Computed values

We ran DFT-r2SCAN on O interstitial near the amorphous HfO2/amorphous Al2O3 interface (in a-HfO2 1.8 Å from interface 1, nearest neighbours 2 Al + 1 O when q = +2, 4 Al when q = -2, EF set at the a-HfO2 valence-band edge, reference O2 molecules) (remark: one site in one model; the defect moves or rebonds away from this site; its depth differs with its charge; not checked against measurements) and found that its formation energy of the +2 charge state is 0.91 eV. We ran binary-encounter-Bethe (BEB) theory on G0W0 levels//ωB97X-D3(BJ) on gaseous AlCl(NMe3) (name: chloro(trimethylamine)aluminium) (remark: not checked against measurements) and found that its total ionisation cross section σ_ion for 50 eV electrons is 18.3 Å², its total ionisation cross section σ_ion for 70 eV electrons is 18.8 Å², its total ionisation cross section σ_ion for 100 eV electrons is 17.8 Å², its total ionisation cross section σ_ion for 200 eV electrons is 13.6 Å², its total ionisation cross section σ_ion for 500 eV electrons is 7.78 Å² and its total ionisation cross section σ_ion for 1000 eV electrons is 4.66 Å². We ran DFT-r2SCAN on an O atom (bonded to 3 Ga; 2.66 Å from the defect) at an O vacancy with one H 2.9 Å away (charge -1; as H on metal; the missing O was bonded to 3 Ga; the metals nearest to the vacant site are Ga at 1.6 Å, Ga at 1.6 Å, Ga at 2.1 Å, Ga at 3.4 Å and Ga at 3.4 Å) in non-crystalline Ga-Zn oxide of metal composition Ga:Zn = 5:1 (remark: such values missed their lab check; a learned potential made the glass; metals trap two of the electrons) and found that its ¹⁷O C_Q is 4.54 MHz and its EFG tensor asymmetry is 0.89. When gaseous W(C9H14Si)2 (C9H14Si has SMILES C[Si](C)(C)c1ccccc1) (from the crystal with space group P212121, 4 formula units per primitive cell, hypothetical packing copied from the Cr analogue) is calculated with r²SCAN on geometries relaxed in each spin, the energy gap E(S = 1) − E(S = 0) is 111 kJ/mol. We ran TASK on missing O atom near the interface of amorphous La2O3 with amorphous SiO2 (3.3 Å from interface 1 in a-SiO2, coordinated by 2 Si) (remark: one site in one model; shallow levels aren't counted) and found that its stable defect charge at EF − EV = 0, with EV that of a-La2O3 is 2 e and its equilibrium charge state at EF = EC in a-La2O3 is -2 e. When an N dangling bond (backed by two Si and one Ga) (charge -1; 1.1 Å into the amorphous Si3N4 from the interface at the Ga face (0001) of GaN; nearest its centre are N at 0.0 Å, Si at 1.7 Å and Si at 1.7 Å) in a stack of Si3N4 on the polar faces of GaN is calculated with PBEsol on HSE06 geometries (remark: atoms' shifts narrowly missed their lab check; one small model of the interface), the initial-state ΔBE(N 1s) due to the defect (single atom, highest ΔBE of 3 site types 2.8 Å from defect center) is -0.55 eV, the initial-state ΔBE(N 1s) due to the defect (avg. of 2 atoms, lower ΔBE of 2 site types 2.9 Å from defect center) is -0.54 eV, the initial-state ΔBE(N 1s) due to the defect (single atom, higher ΔBE of 2 site types 2.9 Å from defect center) is -0.50 eV, the defect-induced N 1s core-level binding-energy shift without final-state effects, for an individual atom 3.0 Å from the defect centre is -0.43 eV, the defect-induced Si 2p core-level binding-energy shift without final-state effects, for an individual atom 3.1 Å from the defect centre is -0.58 eV and the defect-induced N 1s core-level binding-energy shift without final-state effects, for an individual atom 3.1 Å from the defect centre is -0.44 eV. When the 6-cation-layer unsupported (101) slab of anatase TiO2 (space group I41/amd) (2×1 cell, bare, doped with 2 N for O and 1 O vacancy per 39 Å² cell, dopants in the middle layers) is calculated with r²SCAN+rVV10 (remark: not checked against measurements), the mean doping-induced bond-vector change in cation layer 1 from the surface, averaged over both faces is 0.01 Å, the mean doping-induced bond-vector change in cation layer 2 from the surface, averaged over both faces is 0.05 Å and the mean doping-induced bond-vector change in cation layer 3 from the surface, averaged over both faces is 0.30 Å. When the band of the bend of CH bonded to two C and Ru (mixed with the wag of CH2 bonded to two C; the 2nd highest in wavenumber of 8 such; one mode per cell) at the reacting site after the step Ru(chd)(CO)3 → Ru(chd)(CO)2* + CO (chd = 1,3-cyclohexadiene) on α-cristobalite SiO2(101) with 4.9 single silanols per nm² (1.6 nm² cell) is calculated with rev-vdW-DF2 (remark: such values missed their lab check in r2SCAN+rVV10; the product may have lower forms), the ν̃_harm is 1312 cm^-1. We ran DFT-r2SCAN on interstitial Ta at the perfect screw dislocation in Si (#227) (Burgers vector 1/2⟨110⟩, line along ⟨110⟩, core structure: glide set, reconstructed with a double period, one defect per 15.4 Å of line) (remark: this method missed its lab check) and found that its binding energy to the dislocation in charge state 0 (positive = attractive) is 1.25 eV, its binding energy to the dislocation in charge state +1 (positive = attractive) is 1.17 eV and its binding energy to the dislocation in charge state -1 (positive = attractive) is 1.45 eV. We ran one-shot HSE06 on r²SCAN+rVV10 orbitals and geometries on a slab model of the monoclinic HfO2 (-111) surface (P21/c, free-standing, 6 cation layers) (unpassivated slab, 2×1 in-plane supercell, 2 La in place of Hf and 1 missing O per 87 Å², dopants in the second cation plane) (remark: the same calculation in r2SCAN+rVV10 missed its lab check) and found that its dopant segregation energy (mid-film reference, negative when segregation is favored) is -0.175 eV per La. We ran r²SCAN with semicore states on an O atom (bonded to 2 In and 2 Zn at 1.98 to 2.15 Å) in non-crystalline In-Zn oxide of metal composition In:Zn = 1:2 (pristine, quenched model 6) (remark: such values missed their lab check; a learned potential made the glass; the sign means little, as η is near 1) and found that its ¹⁷O C_Q is 1.81 MHz. When Hf on Si's site next to interstitial O in beta-Si3N4 (P63/m) (charge -1, spin 1/2, about C1 symmetry, nucleus: N with 3 Si at 1.73 to 1.75 Å, 4.84 Å from the atom with the most spin) is calculated with PBEsol on HSE06 geometries (remark: this charge is never the stable one), the isotropic hyperfine parameter A_iso of ¹⁴N is 2.36 MHz, the axial part b of the ¹⁴N hyperfine interaction (A∥ = a_iso + 2b) is 1.49 MHz, the e²Qq/h (¹⁴N) is -2.17 MHz and the atomic spin population (Voronoi partitioning) is 0.028 electrons. We ran DFT-r2SCAN on an O atom (bonded to 1 In and 2 Ga; 3.91 Å from the defect) at an O vacancy (charge 0; the missing O was bonded to 1 In and 2 Ga; nearest metals Ga at 1.5 Å, In at 1.8 Å, Ga at 2.3 Å, Ga at 3.2 Å and Ga at 3.4 Å) in non-crystalline In-Ga oxide of metal composition In:Ga = 1:5 (remark: such values missed their lab check; a learned potential made the glass) and found that its ¹⁷O C_Q is 5.84 MHz and its EFG tensor asymmetry is 0.37. We ran DFT-r2SCAN on Hf at the fcc Cu Σ9 (221)[1-10] symmetric tilt GB (solute swapped for a Cu atom 2.2 Å from the plane of the boundary, one per 0.77 nm² of boundary area) (remark: this method missed its lab check) and found that its dopant or impurity segregation energy, bulk Cu substitutional site as zero (negative if trapped) is -0.15 eV. We ran r²SCAN+rVV10 on a Ge adatom on Pt(100) and found that its minimum adatom–Pt distance at the TS of the lowest-barrier hop is 2.35 Å, its height above the topmost atom of the clean surface at the saddle point of the lowest-barrier hop is 1.96 Å, its q_Bader at the saddle point of the easiest hop is 0.69 e and its absolute value of the Hirshfeld-projected spin moment on the adatom, easiest-hop TS is 0.00 μ_B. We ran DD-RSH-CAM on Pd replacing Y in YAG (Y3Al5O12) and found that its r_min(Pd–O), charge state q = -1 is 2.20 Å, its displacement of Pd from the lattice site in charge state -1 is 0.45 Å, its r_min(Pd–O), charge state q = -2 is 2.19 Å, its displacement of Pd from the lattice site in charge state -2 is 0.69 Å, its r_min(Pd–O), charge state q = -3 is 2.33 Å and its displacement of Pd from the lattice site in charge state -3 is 0.58 Å.